Calculated properties

Task: estimate the GGA-PBEsol result for substitutional germanium on the bismuth site (next to 1 Bi and 3 Pd) in PtPd₃Bi₈ intermetallic (R-3) (1 out of 16).
Answer: substitution energy 0.32 eV

Q: What does r2SCAN meta-GGA give for the (010) surface of Au₃Sb₂ (gold antimonide) (Pbam) (4.2 Å thick film)?
A: The surface energy is 0.36 J/m².

Task: estimate the DFT-LDA result for a neutral O vacancy (site 2 of 3) in Sc6O5 (C2/m) (33-atom cell).
Answer: density of states within about 0.4 eV of the Fermi level 0.525 states/eV per atom

Q: What does r2SCAN meta-GGA give for a (10-11) slab of Nb₆Ni₇ intermetallic (film thickness ~8 Å)?
A: The density of states within about 0.2 eV of the Fermi level is 1.091 states/eV per atom.

Q: What does PBEsol+SOC give for AlB2-type ScB₂?
A: The density of states within about 0.4 eV of the Fermi level is 0.301 states/eV per atom.

Q: What does GGA-PBEsol give for In₄WMoNa₂F₁₂ (I4/mmm) (remark: doubtful: the cells may be in different spin or electronic states, so their differences needn't come from the stated change)?
A: The volume is 15.6 Å³ per atom.

Task: estimate the vdW-DF-C09 result for a neutral bismuth vacancy defect in Mg₈Bi intermetallic (I4/mmm) (72-site supercell, μ_Mg at the Mg-rich limit) (remark: doubtful: it includes the strain energy of another functional's geometry).
Answer: formation energy 1.29 eV

Q: What does GGA-PBEsol give for a neutral gold antisite on the cesium site in Cs₂AuCuSe₂ (cesium gold copper selenide) (C2/m) (36 atoms/cell)?
A: The mean outward shift of the defect site's first shell of neighbours is -0.015 Å and the largest shift of a host atom is 0.697 Å.